First-principles data

1. amorphous In-Ga-Zn-O (In:Ga:Zn = 1:2:1), O atom (bonded to 3 Ga; 3.20 Å from the defect) at interstitial H (charge -1; as H on metal; nearest metals Zn at 1.6 Å, Ga at 1.8 Å, Ga at 2.6 Å, Ga at 3.2 Å and In at 3.2 Å): HSE06 on r2SCAN geometries (remark: such values missed their lab check; a learned potential made the glass; usually not the lowest form at this charge; includes a lasting rearrangement of the glass) quadrupole coupling C_Q of ¹⁷O 5.35 MHz
2. amorphous In-Ga-Zn-O (In:Ga:Zn = 1:1:2), O atom (bonded to 1 In, 1 Ga and 2 Zn; 2.87 Å from the defect) at an O vacancy (charge 0; the missing O was bonded to 2 In and 2 Zn; nearest metals Zn at 1.6 Å, In at 1.9 Å, In at 2.4 Å, Zn at 2.6 Å and Ga at 3.3 Å): HSE06 on r2SCAN geometries (remark: such values missed their lab check; a learned potential made the glass) quadrupole coupling C_Q of ¹⁷O -1.92 MHz
3. amorphous Ga-Zn oxide (Ga:Zn = 5:1), O atom (bonded to 2 Ga and 1 Zn; 3.60 Å from the defect) at interstitial H (charge +1; as a hydroxyl; nearest metals Ga at 2.4 Å, Ga at 2.4 Å, Ga at 2.8 Å, Ga at 3.0 Å and Ga at 3.1 Å): LAK on r2SCAN geometries (remark: such values missed their lab check; a learned potential made the glass) quadrupole coupling C_Q of ¹⁷O 5.63 MHz
4. amorphous gallium-zinc oxide (1:5 Ga:Zn), O atom (bonded to 4 Zn; 2.75 Å from the defect) at interstitial H (charge -1; as H on metal; nearest metals Zn at 1.6 Å, Zn at 1.7 Å, Ga at 3.3 Å, Zn at 3.4 Å and Zn at 3.5 Å): HSE06 on r2SCAN geometries (remark: such values missed their lab check; a learned potential made the glass; usually not the lowest form at this charge; includes a lasting rearrangement of the glass) quadrupole coupling C_Q of ¹⁷O -1.97 MHz
5. amorphous In-Zn oxide (In:Zn = 2:1), O atom (bonded to 3 In and 1 Zn; 3.03 Å from the defect) at interstitial H (charge -1; as a hydroxyl; nearest metals In at 2.4 Å, In at 2.7 Å, In at 2.7 Å, In at 3.3 Å and In at 3.4 Å): r2SCAN meta-GGA (remark: such values missed their lab check; a learned potential made the glass; it may ionize in a larger cell; metals trap two of the electrons, and in HSE06 such forms are almost never as stable as charge +1) quadrupole coupling C_Q of ¹⁷O 2.85 MHz, field-gradient asymmetry η 0.67
6. amorphous In-Ga-Zn oxide (In:Ga:Zn = 10:1:1), O atom (bonded to 3 In; 3.02 Å from the defect) at interstitial H (charge +1; as a hydroxyl; nearest metals Zn at 2.5 Å, In at 2.8 Å, In at 2.9 Å, In at 2.9 Å and In at 3.0 Å): HSE06 on r2SCAN geometries (remark: such values missed their lab check; a learned potential made the glass) quadrupole coupling C_Q of ¹⁷O 3.74 MHz
7. amorphous In-Zn oxide (In:Zn = 5:1), O atom (bonded to 3 In; to 4 In without the defect; 3.31 Å from the defect) at interstitial H (charge -1; as a hydroxyl; nearest metals Zn at 2.4 Å, In at 2.6 Å, In at 2.9 Å, In at 3.0 Å and In at 3.0 Å): r2SCAN meta-GGA (remark: such values missed their lab check; a learned potential made the glass; the structure isn't a minimum in HSE06; it may ionize in a larger cell; metals trap two of the electrons, and in HSE06 such forms are almost never as stable as charge +1; includes a lasting rearrangement of the glass) quadrupole coupling C_Q of ¹⁷O 3.84 MHz, field-gradient asymmetry η 0.33
8. amorphous In-Ga-Zn oxide (In:Ga:Zn = 3:2:1), O atom (bonded to 3 In and 1 Ga; 3.08 Å from the defect) at interstitial H (charge -1; as a hydroxyl; nearest metals Ga at 2.3 Å, In at 2.3 Å, In at 2.6 Å, In at 2.9 Å and Ga at 2.9 Å): r2SCAN meta-GGA (remark: such values missed their lab check; a learned potential made the glass; it may ionize in a larger cell; metals trap two of the electrons, and in HSE06 such forms are almost never as stable as charge +1) quadrupole coupling C_Q of ¹⁷O 2.79 MHz, field-gradient asymmetry η 0.72
9. amorphous In-Ga-Zn oxide (In:Ga:Zn = 5:1:6), O atom (bonded to 1 In and 3 Zn; 3.44 Å from the defect) at an O vacancy (charge 0; the missing O was bonded to 2 In and 1 Ga; nearest metals In at 1.6 Å, Ga at 1.7 Å, In at 2.4 Å, Zn at 3.3 Å and In at 3.6 Å): HSE06 on r2SCAN geometries (remark: such values missed their lab check; a learned potential made the glass; it may ionize in a larger cell) quadrupole coupling C_Q of ¹⁷O -3.41 MHz
10. amorphous In-Ga oxide (In:Ga = 3:1), O atom (neighbours Ga at 1.96 Å (which has 4 O), In at 2.07 Å (5 O), In at 2.08 Å (5 O); 3.62 Å from the defect) at interstitial H (charge -1; as H on metal; nearest metals Ga at 1.7 Å, In at 2.3 Å, Ga at 2.9 Å, Ga at 3.2 Å and In at 3.3 Å): HSE06 on r2SCAN geometries (remark: such values missed their lab check; a learned potential made the glass; usually not the lowest form at this charge; the sign means little, as η is near 1) quadrupole coupling C_Q of ¹⁷O 3.43 MHz, field-gradient asymmetry η 0.95
11. amorphous In-Ga-Zn oxide (In:Ga:Zn = 1:3:2), O atom (bonded to 1 In, 1 Ga and 1 Zn; 3.60 Å from the defect) at an O vacancy holding two H (charge 0; as two H on metals; the missing O was bonded to 1 Ga and 3 Zn; nearest metals Zn at 1.7 Å, Zn at 2.0 Å, Ga at 2.3 Å, Zn at 2.9 Å and Ga at 3.2 Å): LAK on r2SCAN geometries (remark: such values missed their lab check; a learned potential made the glass) quadrupole coupling C_Q of ¹⁷O 5.32 MHz
12. amorphous In2O3 (a-In2O3), O atom (bonded to 3 In; to 4 In without the defect; 1.90 Å from the defect) at an O vacancy (charge 0; the missing O was bonded to 3 In; nearest metals In at 1.9 Å, In at 2.0 Å, In at 2.3 Å, In at 2.5 Å and In at 3.4 Å): r2SCAN meta-GGA (remark: such values missed their lab check; a learned potential made the glass; it may ionize in a larger cell; includes a lasting rearrangement of the glass) quadrupole coupling C_Q of ¹⁷O 4.93 MHz, field-gradient asymmetry η 0.16
13. amorphous InGaZnO4 (a-InGaZnO4), O atom (bonded to 2 In and 1 Ga; 3.69 Å from the defect) at an O vacancy with one H 4.2 Å away (charge -1; as H on metal; the missing O was bonded to 2 In, 1 Ga and 1 Zn; the metals nearest to the vacant site are In at 1.6 Å, In at 2.0 Å, Zn at 2.2 Å, Ga at 3.3 Å and Ga at 3.4 Å): r2SCAN meta-GGA (remark: such values missed their lab check; a learned potential made the glass; metals trap two of the electrons, and in HSE06 such forms are almost never as stable as charge +1; the sign means little, as η is near 1) quadrupole coupling C_Q of ¹⁷O -3.80 MHz, field-gradient asymmetry η 0.95
14. amorphous indium-zinc oxide (1:5 In:Zn), O atom (bonded to 4 Zn; 2.85 Å from the defect) at an O vacancy holding two H (charge +2; as one H on metal and a hydroxyl; the missing O was bonded to 2 In and 2 Zn; nearest metals Zn at 1.9 Å, Zn at 1.9 Å, In at 2.6 Å, In at 2.9 Å and Zn at 3.3 Å): LAK on r2SCAN geometries (remark: such values missed their lab check; a learned potential made the glass; the sign means little, as η is near 1) quadrupole coupling C_Q of ¹⁷O 2.44 MHz
15. amorphous In-Ga-Zn-O (In:Ga:Zn = 2:1:3), O atom (bonded to 2 Ga and 2 Zn; 3.30 Å from the defect) at an O vacancy (charge 0; the missing O was bonded to 1 In, 1 Ga and 1 Zn; nearest metals Ga at 1.7 Å, Zn at 1.7 Å, In at 2.2 Å, In at 3.0 Å and Zn at 3.3 Å): LAK on r2SCAN geometries (remark: such values missed their lab check; a learned potential made the glass) quadrupole coupling C_Q of ¹⁷O -2.77 MHz
16. amorphous indium-zinc oxide (1:2 In:Zn), O atom (bonded to 1 In and 3 Zn; 2.65 Å from the defect) at an O vacancy with one H 2.9 Å away (charge -1; as H on metal; the missing O was bonded to 4 Zn; the metals nearest to the vacant site are Zn at 1.5 Å, Zn at 1.6 Å, Zn at 1.8 Å, Zn at 2.3 Å and Zn at 3.2 Å): r2SCAN meta-GGA (remark: such values missed their lab check; a learned potential made the glass; it may ionize in a larger cell; metals trap two of the electrons, and in HSE06 such forms are almost never as stable as charge +1) quadrupole coupling C_Q of ¹⁷O -2.39 MHz, field-gradient asymmetry η 0.36